{"formula": "two-step thermal ALD recipe for Ru on Ru(0001) (Ru(CH3)Cp(CO)2 → N2O)", "case": "doses: 10 Pa for 2 s then 100 Pa for 10 s, with 5 s purges", "xc": "a mean-field microkinetic model on rev-vdW-DF2 (worse than guessing on published processes)", "remark": "this model missed its lab check; the model has no sink for the precursor's carbon, so any that stays limits growth; rests on which adsorbates are assumed to crowd each other; the precursor may go on decomposing, so the real window may end far lower; the film may be impure", "minimum ALD-window substrate temperature (50–400 °C scanned) [°C]": 350}
{"formula": "thermal ALD of Rh on Rh(111) from Rh(acac)(CO)2, then O3", "case": "doses: 10 Pa for 2 s then 100 Pa for 10 s, with 5 s purges, acac: acetylacetonate", "xc": "a mean-field microkinetic model on rev-vdW-DF2 (worse than guessing on published processes)", "remark": "this model missed its lab check; the model has no sink for the precursor's carbon, so any that stays limits growth; rests on which adsorbates are assumed to crowd each other; the precursor may go on decomposing, so the real window may end far lower; the film may be impure", "minimum ALD-window substrate temperature (50–400 °C scanned) [°C]": 100}
{"formula": "thermal Ir ALD on Ir(111) using CpIr(CO)2 followed by O2", "case": "doses: 10 Pa for 2 s then 100 Pa for 10 s, with 5 s purges", "xc": "a mean-field microkinetic model on r2SCAN+rVV10//rev-vdW-DF2 (worse than guessing on published processes)", "remark": "this model missed its lab check; the precursor already loosens a ligand as it lands; the model has no sink for the precursor's carbon, so any that stays limits growth", "minimum ALD-window substrate temperature (50–400 °C scanned) [°C]": 275}